Computed values

formula	space group	case	method	remark	result
bilayer of α-In2Se3-type Ga2Se3 (fourfold side down) on α-In2Se3-type Ga2Se3 (fourfold side up) sliding from AcBbA BcCaB to AcBbA CaAbC stacking	-	bottom-up stacking notation, uppercase anions	optB86b-vdW	not checked against measurements; sensitive to the choice of valence shells; a change to the β form may be easier than sliding	E_barrier for interlayer sliding 15.90 meV per unit cell; area-normalized sliding barrier 1.272 meV Å⁻²
Pt(111) whose terrace holds 0.9 Br atoms per nm²	-	etch step *PtBr + *Br → PtBr2(g) (the Pt is an adatom, and takes Br from the terrace), 1.07 nm² slab cell	r2SCAN+rVV10	not checked against measurements; its electronic state is in doubt; the open-shell product is less sure	E_rxn to the isolated products 3.89 eV; desorption energy (E_des) of the gas-phase product 3.99 eV
a-Al2O3 (7.2 OH/nm²)	-	SiH3Cl adsorbed, 1.11 nm² slab cell, gas phase at 10 Pa	transition-state theory on r2SCAN+rVV10	not checked against measurements; includes a surface proton's move; one patch of a glass that a learned potential made; the slab has a lower form	log10(θ) at adsorption-desorption equilibrium for the intact molecule, 250 °C, reactions ignored -3.8
aqueous cleavage of the Sb-O bond of Sb(OH)2-OSb(OH)2 (a cluster model of the native oxide of a III-V compound of Sb) by HF2⁻	-	with 3 extra explicit water molecules and 1 M etchant, via an associative route	ωB97M-V/C-PCM//B3LYP-D4	this method missed its lab check	effective activation Gibbs energy at 25 °C (maximum rise above the lowest preceding minimum, reactants included) 29.4 kJ mol⁻¹; decadic logarithm of the Eyring–Polanyi rate per bond in s⁻¹ at 25 °C with etchant at 1 mol dm⁻³ 7.6
beta-Ga2O3	C2/m	Mg dopant on a Ga site, charge +1, spin 1, on the Ga site with 6 O at a mean 2.00 Å, about C1 symmetry, nucleus: O with 3 Ga at 1.90 to 2.05 Å, 4.64 Å from the atom with the most spin	DD-PBE0 on HSE06 geometries	-	¹⁷O Fermi contact term -35.9 MHz; axial component of the ¹⁷O hyperfine tensor, (A∥ − A_iso)/2 -32.1 MHz; nuclear quadrupole coupling constant of ¹⁷O -2.64 MHz; N↑ − N↓ in the atom's Voronoi cell 0.390 electrons
a-Si2N2O	-	reaction Si-O + NH3 → Si-NH2 + H-O of one molecule with one Si-O bond, attack on Si bonded to 1 O and 3 N, cleaving one typical 1.64 Å bond to O that bridges 2 Si at 114°	r2SCAN+rVV10	a learned potential made the glass; the attacked bond doesn't fully break	zero-point vibrational energy (ZPVE) correction to the saddle-point energy relative to the free molecule and the gas-free glass 0.05 eV
bare Ru(0001)	-	reaction Hf(NMe2)4 → Hf(NMe2)3* + NMe2* (Hf(NMe2)4 = tetrakis(dimethylamido)hafnium) at a full inhibitor layer of bis(dimethylamino)dimethylsilane (bound by SiMe2(NMe2)2 → SiC6H17N2* + ½ H2; 1.9 per nm²), 1.57 nm² cell	rev-vdW-DF2//r2SCAN+rVV10	not checked against measurements; from a constrained structure, not a true saddle; the inhibitors move aside, over an unknown barrier	energy of the transition state with respect to the separated reactants 2.10 eV; reaction barrier from the adsorbed state 2.68 eV; transition-state energy difference between the inhibited and uninhibited surfaces (inhibited − uninhibited, each at its best site) 4.66 eV
amorphous InGaZnO4 (cooled at 3 K/ps)	-	O atom (bonded to 1 In, 1 Ga and 1 Zn at 1.81 to 2.18 Å), defect-free, quenched sample 2	LAK on r2SCAN geometries	such values missed their lab check; a learned potential made the glass; the sign means little, as η is near 1	oxygen-17 quadrupolar coupling C_Q 3.02 MHz
pristine p(2×2)-reconstructed Si(100) with buckled dimers	-	reacted NbCl5 (split into Cl2Nb (on Si) and 3 × Cl (on Si)), surface coverage 0.85 nm⁻²	r2SCAN on r2SCAN+rVV10 geometries	other products may be lower	E_vac(with adsorbate) − E_vac(without adsorbate) 0.28 eV
amorphous MoO3 slab with a surface OH density of 4.1 per nm², modeling the native oxide on molybdenum	-	MoO2Br2 adsorbed, 1.46 nm² slab cell, gas phase at 10 Pa	transition-state theory on ωB97M-V//r2SCAN+rVV10	not checked against measurements; one patch of a glass that a learned potential made	log10(θ) at adsorption-desorption equilibrium for the intact molecule, 250 °C, reactions ignored -7.8
amorphous Si3N4 with 4.3 NH2 and 4.3 NH per nm²	-	reaction [C4H7O2]* + HfCl4 → Cl* + [C4H7O2]HfCl3 at a full inhibitor layer of butanoic acid (bound by nPrCOOH + NH2* → C4H7O2* + NH3; 4.3 per nm²), 1.16 nm² cell	ωB97M-V//r2SCAN+rVV10	not checked against measurements; a higher saddle may lie on the way; an unconfirmed saddle; its edge-sharing tetrahedra may be unusually reactive; one patch of a glass that a learned potential made; the slab has a lower form	energy of the transition state with respect to the separated reactants 1.57 eV; reaction barrier from the adsorbed state 2.99 eV
BF2* on Mo(111)	-	-	r2SCAN+rVV10//rev-vdW-DF2	the same calculation in rev-vdW-DF2 missed its lab check	ΔE_form with HF, BH3 and H2 gases as the energy reference -3.97 eV
tetragonal Sr5Sn3	I4/mcm	at the r2SCAN equilibrium geometry	HSE	the structure isn't fully relaxed; its Fermi surface is small, so slight doping could change this greatly	Sharvin conductance per unit area through the (001) plane 0.0127 ×10¹⁵ S/m²; Sharvin conductance per unit area through the (100) plane 0.0103 ×10¹⁵ S/m²; Sharvin conductance per unit area through the (110) plane 0.0106 ×10¹⁵ S/m²; Sharvin conductance per unit area through the (101) plane 0.0110 ×10¹⁵ S/m²; Sharvin conductance per unit area through the (111) plane 0.0109 ×10¹⁵ S/m²
α-cristobalite SiO2(101) terminated by 4.9 non-geminal single silanol groups per nm²	-	reaction O-H* + SiMe3(OMe) → O-SiMe2(OMe)* + CH4 (first ligand exchange), in-plane supercell area 1.63 nm²	ωB97M-V//r2SCAN+rVV10	r2SCAN+rVV10 missed its lab check on barriers	energy barrier measured from the adsorbed state 2.10 eV; ETS − E(separated reactants) 1.29 eV; ΔE‡_rev (adsorbed products) 3.35 eV
boron-doped amorphous silica (4 B per 15 Si, Si30B8O72 supercell)	-	reaction Si-O + H2O → Si-OH + H-O of one molecule with one Si-O bond, one typical scissile bond of 1.63 Å in the bare host, first coordination shell of the Si to be attacked: 4 O, of the leaving O: 2 Si subtending 140°	r2SCAN+rVV10	the glass is a bond-switching model	Bader charge on the attacked Si atom 3.26 e; q_Bader(leaving O) -1.64 e
wurtzite AlN co-doped with Ca (16.7% of cation sites) and Si (16.7% of cation sites)	-	(0001) film, in-plane biaxial strain +3%, a single quasi-random Al32Ca8Si8N48 configuration	r²SCAN	not checked against measurements	piezoelectrically stiffened longitudinal sound velocity along the c axis 9.41 km s⁻¹
CoSi2	Fm-3m	Ta on Co's site, rich limits set by the pure elements or spontaneous vacancies, ignoring other compounds	PBEsol on r2SCAN geometries	not checked against measurements	Ta impurity formation energy in the Co-rich limit, referenced to bulk Ta 3.18 eV; Ta impurity formation energy in the Si-rich limit, referenced to bulk Ta 1.44 eV
gaseous OsCp⁻	-	triplet, anion of: (cyclopentadienyl)osmium	r2SCAN-D4//ωB97X-D3(BJ)	the singlet is spin-contaminated, so the true gap is probably about twice this; a ground state's spin is unsure	singlet–triplet splitting ΔEST (singlet minus triplet, no ZPE) 0.07 eV
RuO2	P42/mnm	H trapped at a vacancy of Ru, H next to 1 O	r2SCAN+rVV10 on rescaled r2SCAN geometries	not checked against measurements; run without spin, though r2SCAN would give the crystal moments; it has a very soft mode at the vacancy, so its vibrations are rough	vacancy trap binding energy for the hydrogen interstitial (attraction positive, r2SCAN ZPVE included) 1.41 eV
BH-covered Ir(111)	-	slab cell with a surface area of 1.03 nm²	RPBE//rev-vdW-DF2	-	average formation energy per adsorbate at a coverage of 1.0 nm⁻², relative to gas-phase BH3 and H2 -1.87 eV; average formation energy per adsorbate at a coverage of 3.9 nm⁻², relative to gas-phase BH3 and H2 -1.84 eV; average formation energy per adsorbate at a coverage of 7.8 nm⁻², relative to gas-phase BH3 and H2 -1.80 eV; average formation energy per adsorbate at a coverage of 9.7 nm⁻², relative to gas-phase BH3 and H2 -1.78 eV; average formation energy per adsorbate at a coverage of 11.6 nm⁻², relative to gas-phase BH3 and H2 -1.73 eV; average formation energy per adsorbate at a coverage of 13.6 nm⁻², relative to gas-phase BH3 and H2 -1.70 eV
oxygen interstitial defect in a-In-Ga-O, In/Ga = 3/1	-	at a site where it rests at charge 0 as a peroxide ion, with O bonded to In at 2.16 Å, In at 2.25 Å, In at 2.45 Å, and O bonded to Ga at 2.01 Å, In at 2.10 Å, Fermi level at the conduction band minimum, against ½O2	HSE	a learned potential made the glass; not checked against measurements, and a related check on crystals missed; one site in one model	E^f (q = 0) 0.72 eV; E^f (q = -2) -0.28 eV
EtSH adsorbed on fluorinated monoclinic HfO2(001), with 7.6 bridging F per nm²	-	molecularly adsorbed at 0.95 per nm²	r2SCAN+rVV10	one of several forms of this termination; the surface is metastable, as it has a lower form	surface distortion energy 0.24 eV; deformation energy of the adsorbate 0.02 eV; interaction term of the adsorption energy, with adsorbate and surface in their deformed geometries -1.46 eV; adsorption energy contribution from nonlocal vdW correlation -0.32 eV
gas-phase reaction SiH2(NHtBu)2 → Si(NHtBu)2 + H2	-	-	transition-state theory on CCSD(T)//PBE0-D3(BJ)	not checked against measurements	common logarithm of the unimolecular rate coefficient in the high-pressure limit (s⁻¹), 200 °C -19.5; common logarithm of the unimolecular rate coefficient in the high-pressure limit (s⁻¹), 300 °C -13.7; common logarithm of the unimolecular rate coefficient in the high-pressure limit (s⁻¹), 400 °C -9.7
CFC(O)CCO(ads) → CFCO(ads) + CCO(ads) on Cu(111)	-	-	optB88-vdW//rev-vdW-DF2	the same calculation in rev-vdW-DF2 missed its lab check	forward barrier Ea,fwd, referenced to the adsorbed reactant 0.58 eV